Within r2SCAN meta-GGA, tetragonal HfPdRuCu [P4/mmm, no. 123] (2:2 superlattice) is found to have a theoretical density of 12.53 g/cc, a ⟨dNN⟩ of 2.681 Å, a unit cell dimension a of 4.015 Å, a c-axis length of 14.79 Å, an average distance d_avg from Ru to the 12 nearest atoms of 2.740 Å and an average distance d_avg from Pd to the 12 nearest atoms of 2.793 Å.
rhombohedral Sb3S2 [R-3m, no. 166] was studied in r2SCAN meta-GGA, where its theoretical density equals 5.424 g/cc, its ⟨dNN⟩ equals 2.794 Å, its unit cell dimension a equals 4.027 Å, its c-axis length equals 28.08 Å and its average distance d_avg from S to the 6 nearest atoms equals 3.041 Å.
Within DFT (PBEsol), monoclinic Li2Se2AsPS2 [Pm, no. 6] (2:2 superlattice) is found to have a theoretical density of 3.714 g/cc, a ⟨dNN⟩ of 2.343 Å, a unit cell dimension a of 3.775 Å, a b of 3.663 Å, a c-axis length of 22.15 Å and a lattice angle β of the conventional cell of 93.40 °.
trigonal LaYAu2O4 [P-3m1, no. 164] (1:1 superlattice) was studied in r2SCAN meta-GGA, where its theoretical density equals 7.921 g/cc, its ⟨dNN⟩ equals 2.100 Å, its unit cell dimension a equals 3.720 Å, its c-axis length equals 12.00 Å, its average distance d_avg from Y to the 6 nearest atoms equals 2.332 Å and its average distance d_avg from La to the 6 nearest atoms equals 2.397 Å.
CaCoRuSiGe [P4mm] (2 + 2 superlattice) was studied in r2SCAN meta-GGA, where its theoretical density equals 6.074 g/cc, its ⟨dNN⟩ equals 2.490 Å, its unit cell dimension a equals 4.044 Å, its c-axis length equals 20.11 Å, its average distance d_avg from Co to the 4 nearest atoms equals 2.319 Å and its average distance d_avg from Ru to the 4 nearest atoms equals 2.386 Å.
BaSrFe2Co2P4 [C222] (1 + 1 superlattice) was studied in r2SCAN meta-GGA, where its theoretical density equals 5.641 g/cc, its ⟨dNN⟩ equals 2.400 Å, its unit cell dimension a equals 5.278 Å, its b equals 12.22 Å, its c-axis length equals 5.277 Å and its average distance d_avg from Ba to the 20 nearest atoms equals 3.485 Å.
Within DFT (PBEsol), tetragonal CoIrAl2 [P4/mmm, no. 123] (3:3 superlattice) is found to have a theoretical density of 10.24 g/cc, a ⟨dNN⟩ of 2.507 Å, a unit cell dimension a of 2.925 Å, a c-axis length of 17.35 Å, an average distance d_avg from Co to the 8 nearest atoms of 2.475 Å and an average distance d_avg from Ir to the 8 nearest atoms of 2.574 Å.
Within DFT (PBEsol), tetragonal SmCoGe [P4/nmm, no. 129] is found to have a theoretical density of 8.464 g/cc, a ⟨dNN⟩ of 2.573 Å, a unit cell dimension a of 3.975 Å, a c-axis length of 7.001 Å and an average distance d_avg from Ge to the 4 nearest atoms of 2.358 Å.
Within r2SCAN meta-GGA, monoclinic PdAuIn3 [P2/m, no. 10] (1:1 superlattice) is found to have a theoretical density of 10.15 g/cc, a ⟨dNN⟩ of 2.761 Å, a unit cell dimension a of 5.635 Å, a b of 4.619 Å, a c-axis length of 8.143 Å and a lattice angle β of the conventional cell of 90.99 °.
Within r2SCAN meta-GGA, tetragonal Zr8FeNiCo2 [P42_12, no. 90] (2:2 superlattice) is found to have a theoretical density of 7.227 g/cc, a ⟨dNN⟩ of 2.696 Å, a unit cell dimension a of 6.309 Å, a c-axis length of 11.11 Å, an average distance d_avg from Fe to the 10 nearest atoms of 2.729 Å and an average distance d_avg from Ni to the 10 nearest atoms of 2.723 Å.
tetragonal Y3Ru2Cd [P4/mmm, no. 123] was studied in r2SCAN meta-GGA, where its theoretical density equals 7.397 g/cc, its ⟨dNN⟩ equals 2.981 Å, its unit cell dimension a equals 3.442 Å, its c-axis length equals 11.02 Å and its average distance d_avg from Cd to the 14 nearest atoms equals 3.390 Å.
Within r2SCAN+D3(BJ), monoclinic ordered Hf0.5Zr0.5SnS4 [P2/m, no. 10] (1:1 superlattice) is found to have a theoretical density of 4.608 g/cc, a ⟨dNN⟩ of 2.548 Å, a unit cell dimension a of 6.384 Å, a b of 3.642 Å, a c-axis length of 11.84 Å and a lattice angle β of the conventional cell of 91.15 °.
trigonal VCrSnC [P-3m1, no. 164] was studied in DFT (PBEsol), where its theoretical density equals 7.552 g/cc, its ⟨dNN⟩ equals 2.211 Å, its unit cell dimension a equals 3.059 Å, its c-axis length equals 12.68 Å and its average distance d_avg from Sn to the 12 nearest atoms equals 2.942 Å.
Within r2SCAN meta-GGA, cubic La2MgPb [Fm-3m, no. 225] is found to have a theoretical density of 6.712 g/cc, a ⟨dNN⟩ of 3.446 Å, a unit cell dimension a of 7.958 Å and an average distance d_avg from Mg to the 8 nearest atoms of 3.446 Å.
cubic Ni4InSb [F-43m, no. 216] was studied in r2SCAN meta-GGA, where its theoretical density equals 9.466 g/cc, its ⟨dNN⟩ equals 2.584 Å, its unit cell dimension a equals 6.915 Å and its average distance d_avg from Ni to the 6 nearest atoms equals 2.445 Å.
tetragonal ordered LaPd2SbAs0.5P0.5 [P-4m2, no. 115] (1:1 superlattice) was studied in r2SCAN meta-GGA, where its theoretical density equals 8.347 g/cc, its ⟨dNN⟩ equals 2.713 Å, its unit cell dimension a equals 4.564 Å, its c-axis length equals 10.05 Å, its average distance d_avg from P to the 4 nearest atoms equals 2.490 Å and its average distance d_avg from As to the 4 nearest atoms equals 2.490 Å.